Simulation summary

[r2SCAN meta-GGA] intermetallic Pt₂Cu₃ [P6₃/mmc]: density = 14.52 g/cm³, energy above competing phases = 46 meV/atom, cohesive energy = 4.74 eV/atom, states at Fermi level = 0.36 per eV per atom
[r2SCAN meta-GGA] AgS [F-43m], (210) surface: work function = 5.84 eV
[r2SCAN meta-GGA] Sr₂Pb₃Si₃O₁₁ [P6̄]: volume = 16.0 Å³/atom
[Boltzmann equation in PET-MAD, on a structure that the potential relaxed and DFT didn't] Bi2Nb3Te5 [R3m], temperature: 300: share of the lattice thermal conductivity that is tunnelling between modes at 300 K by the Boltzmann equation in a learned potential = 2.79 %, share of the heat-carrying phonons' scattering that is by four-phonon collisions at 300 K by the Boltzmann equation in a learned potential = 2.2 %, free path beyond which half of the heat is carried at 300 K by the Boltzmann equation in a learned potential = 95.9 nm, lattice thermal conductivity along a at 300 K by the Boltzmann equation in a learned potential = 4.97 W/(m K), lattice thermal conductivity along b at 300 K by the Boltzmann equation in a learned potential = 4.97 W/(m K), lattice thermal conductivity along c at 300 K by the Boltzmann equation in a learned potential = 5.33 W/(m K)
[r2SCAN meta-GGA] Na₃(CN₂)(N₃) [Pm3̄m]: volume = 13.6 Å³/atom
[strained cells' stresses (r²SCAN)] orthorhombic BeSiN2 [Pna21], temperature: 300, bands: hse06, carriers: holes, doping: 19: longitudinal modulus, as AMSET was given it = 486 GPa
[a learned potential, harmonic, on a structure that the potential relaxed and DFT didn't] LiCa₄InAs₄ (lithium calcium indium arsenide) [P2₁]: lowest optical phonon at Γ (negative if imaginary) by a learned potential = 70 cm⁻¹, highest phonon at Γ without the LO shift by a learned potential = 405 cm⁻¹, lowest phonon among the waves that double the cell (negative if imaginary) by a learned potential = 37 cm⁻¹, most imaginary phonon (negative, or 0 if there is none) by a learned potential = 0 cm⁻¹, top of the phonon spectrum by a learned potential = 410 cm⁻¹, mean phonon frequency by a learned potential = 170 cm⁻¹
[PBEsol, with HSE06's band energies] AgScSe₂ (silver scandium selenide) [P3̄m1], carriers: holes: hole mobility from full matrix elements, along the best axis = 180 cm²/(V s), hole mobility in the basal plane, where the crystal is tetragonal, trigonal or hexagonal = 180 cm²/(V s), hole mobility along c, where the crystal is tetragonal, trigonal or hexagonal = 100 cm²/(V s), weighted hole mobility, the mobility times the density-of-states mass to the power 3/2 = 29 cm²/(V s), momentum relaxation time of holes = 29 fs, size of the Seebeck coefficient with 10¹⁸ holes per cm³, by that model = 320 μV/K